First-principles data

When Nb3 adsorbed on single-layer 1T-PtSe2 (lowest form found, unreacted with the surface) is calculated with rev-vdW-DF2 (remark: the same calculation in r2SCAN+rVV10 missed its lab check; rests on an intact structure that is metastable against reacting with the surface), the E/atom above the bulk metal is 2.37 eV.
We ran rev-vdW-DF2 on a 5-atom Re cluster on Si(111), with one CH3 on each top Si atom (lowest form found, unreacted with the surface) (remark: the same calculation in r2SCAN+rVV10 missed its lab check) and found that its E/atom above the bulk metal is 4.15 eV and its Eb = (E_slab + n E_atom − E_cluster/slab)/n is 3.93 eV.
We ran DFT-PBEsol on Pt_2 on clean InP(110) (lowest form found, including any reaction with the surface) (remark: the same calculation in r2SCAN+rVV10 missed its lab check; may include a change of the surface itself; an atom lies within the surface; it reacts with the surface, and a lower structure may well be missing) and found that its E/atom above the bulk metal is 0.16 eV.
We ran r2SCAN+rVV10 on a cluster of 4 Ni atoms on a MoTe2 monolayer (lowest form found, unreacted with the surface) (remark: this method missed its lab check; an atom lies within the surface; rests on an intact structure that is metastable against reacting with the surface; the flat form isn't level) and found that its E/atom above the bulk metal is 1.11 eV, its Eb = (E_slab + n E_atom − E_cluster/slab)/n is 3.74 eV and its fragmentation energy into adsorbed clusters of 2 and 2 atoms is 0.68 eV.